Computed values

We ran LDA (VWN) on cubic MnPd2Zn (Fm-3m) and found that its total magnetic moment per atom is 1.06 μ_B/atom.

When rhombohedral VW (R-3m) is calculated with MACE-MPA-0 (machine-learned potential), the energy per atom referenced to the Cmmm structure is 363.9 meV atom⁻¹.

We ran r²SCAN on trigonal CrN6Nb3Zr2 (P3m1) and found that its density of states within about 0.4 eV of the Fermi energy is 0.390 states/eV per atom, its spin polarisation near the Fermi level is -1.63 % and its largest single-site spin moment (m_max) is 2.506 Bohr magnetons.

We ran PBEsol on monoclinic Ag2CuNi5Ru4 (Cm) (Cm configuration, 22% heteroatomic pairs) and found that its E_form is 0.39 eV/atom.